Formula  Space group  System  Theory  Remark  Result
clean (110) surface of tungsten  -  reaction [C2H3O2]* + Mo(cht)(CO)3 → [C2H3O2]Mo(cht)(CO)2* + CO (Mo(cht)(CO)3 = tricarbonyl(cycloheptatriene)molybdenum) at a full inhibitor layer of acetic acid (bound by AcOH → C2H3O2* + ½ H2; 7.4 per nm²), 1.48 nm² supercell, gas pressure 10 Pa  transition-state theory on optB88-vdW//r²SCAN+rVV10  not checked against measurements; an unconfirmed saddle; with estimated vibrations  log10 of the net rate per site in s⁻¹ at 150 °C, ignoring competing reactions -14.7; log10 of the net rate per site in s⁻¹ at 250 °C, ignoring competing reactions -12.8; log10 of the net rate per site in s⁻¹ at 350 °C, ignoring competing reactions -11.4
ZnCl₂(s)  Pna21  etch reaction ZnCl2(s) + N2H4(g) → ZnCl2(N2H4)(g)  r²SCAN+rVV10  -  total reaction energy per atom removed 0.52 eV
O vacancy with added F near the amorphous Al₂O₃/amorphous InGaZn₄O₇ interface  -  a-Al₂O₃ side of interface 1, d = 5.2 Å  r2SCAN  one site in one model; shallow levels aren't counted; includes a wider rearrangement of the stack  stable defect charge from VBM to CBM of amorphous InGaZn₄O₇ 1 e
AlBrI₂ adsorbate on Al₃Ta(110), Al-terminated  -  -  optB88-vdW//rev-vdW-DF2  the same calculation in rev-vdW-DF2 missed its lab check on binding energies  ΔG_ads (harmonic approximation, 200 °C, 10 Pa) -1.17 eV; ΔG_ads (harmonic approximation, 300 °C, 10 Pa) -0.90 eV; ΔG_ads (harmonic approximation, 400 °C, 10 Pa) -0.62 eV
Si (elemental silicon)  -  lithium interstitial, ground-state configuration in each charge state  HSE06  -  V_rel (q = +1, E_F = VBM) 6.2 Å³; trace of the relaxation volume tensor for q = +1, E_F at the CBM 3.3 Å³; slope of defect formation energy vs. (001) biaxial tensile strain, charge state +1, Fermi level at VBM -47 meV/%; linear coefficient of E_f(ε) for uniaxial stress in the [110] direction, ε > 0 in tension, charge state +1, ε_F at the VBM -22 meV/%
an O vacancy near the interface of monoclinic HfO2(001) on amorphous SiO2  -  0.5 Å into the monoclinic HfO2 from interface 2  r2SCAN  one site in one model; shallow levels aren't counted; includes a wider rearrangement of the stack  stable charge q for E_F at the VBM of monoclinic HfO₂ 2 e; thermodynamically stable charge q with E_F at E_C of monoclinic HfO₂ -1 e
Cu (copper)  Fm3̄m, no. 225  Al-Ti complex formed by replacing two Cu atoms with one Al and one Ti, 108-site supercell, pair separation 4.41 Å, lattice-site separation 4.37 Å, 2 common host neighbors  r2SCAN  -  excess relaxation volume of the pair over the two separated defects combined -0.1 Å³; greatest distance moved by a host atom 0.05 Å; QTAIM atomic charge q(Al) 1.76 e; minimum Al-Cu distance 2.53 Å; off-center displacement of Al 0.02 Å; QTAIM atomic charge q(Ti) 1.38 e
single-atom Bi on a free-standing graphene monolayer with a 4-atom vacancy (central C + 3 first neighbours)  -  adsorbed state, relaxed  r²SCAN+rVV10  -  electrons lost by Bi according to Bader charge analysis 0.93 e; Bi magnetic moment (Hirshfeld) 0.12 μ_B; spin moment of the whole cell (N↑ − N↓) 0 μ_B; shortest Bi-C distance 2.16 Å